Calculated properties

## one Mo atom on free-standing monolayer 1H-MoS2 with a vacancy of one Mo and all its six S neighbours
RPBE on r2SCAN+rVV10 geometries results
remark: the same calculation in r2SCAN+rVV10 missed its lab check; the empty opening is metastable
−ΔE_ads at the most stable site, relative to the free atom: 6.59 eV
ΔE_TS for atom permeation, referenced to the gas-phase atom: -5.81 eV
energy of the lowest-energy site referenced to the adatom on the pristine sheet: -5.77 eV
relative energy of the pass-through transition state (zero: adatom on pristine sheet): -4.99 eV